First-principles data

Q: What does CCSD(T)//ωB97X-D3(BJ) give for the gas-phase electron-impact dissociative ionization e + Mo(CO)2(NH3) → Mo(CO)2⁺ + NH3 + 2e (remark: not checked against measurements; some of this molecule's thresholds have a large triples correction; a ground state's spin is unsure)?
A: The thermochemical threshold energy at 0 K is 8.19 eV.

Task: estimate the CCSD(T)//ωB97X-D3(BJ) result for the gas-phase dissociative ionization e⁻ + SiMe3(NHSiMe3) → SiMe2(NHSiMe3)⁺ + CH3 + 2 e⁻ (remark: not checked against measurements).
Answer: thermochemical threshold energy at 0 K 9.39 eV

Task: estimate the ωB97M-V//ωB97X-D3(BJ) result for the gas-phase dissociative electron attachment e⁻ + TiOCl → TiCl + O⁻ (remark: not checked against measurements; unsure, as CCSD(T) disagrees).
Answer: thermochemical threshold energy at 0 K 5.40 eV

Q: What does CCSD(T)//ωB97X-D3(BJ) give for the gas-phase ion-pair formation e⁻ + IrMeF → IrMe⁺ + F⁻ + e⁻ (remark: not checked against measurements; a ground state's spin is unsure)?
A: The thermochemical threshold energy at 0 K is 9.05 eV.

Task: estimate the PBE0-D3(BJ)//ωB97X-D3(BJ) result for the gas-phase EI fragmentation pathway WOS2 + e⁻ → WOS + S⁺ + 2e⁻ (remark: not checked against measurements; a ground state's spin is unsure).
Answer: thermochemical threshold energy at 0 K 15.10 eV

Q: What does ωB97M-V//ωB97X-D3(BJ) give for the gas-phase dissociative ionization e⁻ + 1-C4F8 → C2F5 + C2F3⁺ + 2 e⁻ (parent molecule: octafluoro-1-butene) (remark: a ground state's spin is unsure)?
A: The thermochemical threshold energy at 0 K is 14.50 eV.

Q: What does B2GP-PLYP-D3(BJ)//ωB97X-D3(BJ) give for the gas-phase ion-pair formation e⁻ + ZnMe(NiPr2) → Zn(NiPr2)⁺ + CH3⁻ + e⁻ (remark: not checked against measurements; a ground state's spin is unsure)?
A: The thermochemical threshold energy at 0 K is 10.20 eV.

Task: estimate the B2GP-PLYP-D3(BJ)//ωB97X-D3(BJ) result for the gas-phase dissociative electron attachment e⁻ + SnI4 → SnI3⁻ + I (remark: not checked against measurements).
Answer: thermochemical threshold energy at 0 K -1.58 eV

Task: estimate the ωB97M-V//ωB97X-D3(BJ) result for the electron-induced dipolar dissociation of gaseous SO2 into O⁻ and SO⁺ (remark: not checked against measurements).
Answer: thermochemical threshold energy at 0 K 14.35 eV

Q: What does B2GP-PLYP-D3(BJ)//ωB97X-D3(BJ) give for dissociative electron capture by gaseous WCl5(AsH3) to give WCl4(AsH3)⁻ and atomic chlorine (remark: not checked against measurements)?
A: The thermochemical threshold energy at 0 K is 0.71 eV.

Task: estimate the B2GP-PLYP-D3(BJ)//ωB97X-D3(BJ) result for the gas-phase dissociative ionization e⁻ + RhCp(SMe2) → Rh(SMe2) + Cp⁺ + 2 e⁻ (remark: not checked against measurements; a ground state's spin is unsure).
Answer: thermochemical threshold energy at 0 K 11.41 eV

Task: estimate the CCSD(T)//ωB97X-D3(BJ) result for the gas-phase electron-impact dissociative ionization e + Sn(SH)2 → Sn(SH)⁺ + SH + 2e (remark: not checked against measurements).
Answer: thermochemical threshold energy at 0 K 10.10 eV

Q: What does r2SCAN-D4//ωB97X-D3(BJ) give for dissociative ionization of gaseous Mo(C4H6)(CO)3 by electron impact to give Mo(C4H6)(CO)2 + CO⁺ + 2 e⁻ (ligand: butadiene) (remark: not checked against measurements)?
A: The thermochemical threshold energy at 0 K is 15.96 eV.

Task: estimate the r2SCAN-D4//ωB97X-D3(BJ) result for the gas-phase dissociative ionization e⁻ + tBuCl → CH3CClCH3⁺ + CH3 + 2 e⁻ (parent molecule: tert-butyl chloride).
Answer: thermochemical threshold energy at 0 K 10.51 eV

Task: estimate the PBE0-D3(BJ)//ωB97X-D3(BJ) result for the gas-phase ion-pair formation e⁻ + Mo(allyl) → Mo⁺ + allyl⁻ + e⁻ (remark: not checked against measurements).
Answer: thermochemical threshold energy at 0 K 8.51 eV

Task: estimate the PBE0-D3(BJ)//ωB97X-D3(BJ) result for dissociative electron attachment to gas-phase In(NH3) giving In⁻ + NH3 (remark: not checked against measurements; an atom's spin-orbit lowering may be too small).
Answer: thermochemical threshold energy at 0 K -0.07 eV

Task: estimate the ωB97M-V//ωB97X-D3(BJ) result for the gas-phase EI fragmentation pathway ReBr3 + e⁻ → ReBr2 + Br⁺ + 2e⁻ (remark: not checked against measurements).
Answer: thermochemical threshold energy at 0 K 14.37 eV

Task: estimate the B2GP-PLYP-D3(BJ)//ωB97X-D3(BJ) result for the gas-phase dissociative electron attachment e⁻ + AsF2Br → AsF2⁻ + Br (remark: not checked against measurements).
Answer: thermochemical threshold energy at 0 K 1.73 eV

Q: What does ωB97M-V//ωB97X-D3(BJ) give for the SnF(OH) + F⁻ channel of DEA to gaseous SnF2(OH) (remark: not checked against measurements)?
A: The thermochemical threshold energy at 0 K is -0.65 eV.

Q: What does B2GP-PLYP-D3(BJ)//ωB97X-D3(BJ) give for dissociative electron capture by gaseous HfCl2I to give HfCl2⁻ and atomic iodine (remark: not checked against measurements; includes a large, rough spin-orbit shift)?
A: The thermochemical threshold energy at 0 K is 2.44 eV.

Task: estimate the ωB97M-V//ωB97X-D3(BJ) result for the electron-induced dipolar dissociation of gaseous ZrCl2 into Cl⁻ and ZrCl⁺ (remark: not checked against measurements).
Answer: thermochemical threshold energy at 0 K 8.29 eV

Task: estimate the B2GP-PLYP-D3(BJ)//ωB97X-D3(BJ) result for the gas-phase dissociative electron attachment e⁻ + SiF3(O2CH) → SiF3⁻ + O2CH (remark: not checked against measurements).
Answer: thermochemical threshold energy at 0 K 3.22 eV

Q: What does CCSD(T)//ωB97X-D3(BJ) give for the gas-phase dissociative electron attachment e⁻ + SiCl3(NH3) → SiCl2(NH3) + Cl⁻ (remark: not checked against measurements)?
A: The thermochemical threshold energy at 0 K is -1.32 eV.

Task: estimate the ωB97M-V//ωB97X-D3(BJ) result for the process e⁻ + SiCl3(OAc) → SiCl3 + OAc⁻ (dissociative attachment, gas phase) (remark: not checked against measurements).
Answer: thermochemical threshold energy at 0 K 1.86 eV